We ran DFT-PBEsol on Cd4Sn4S4Te3Se in Fmm2 (remark: doubtful: the cell and its end members may not have kept one structure) and found that its E_mix (ref. SnCdSSe and SnCdSTe, both Pmmn) is 3.219 meV atom⁻¹.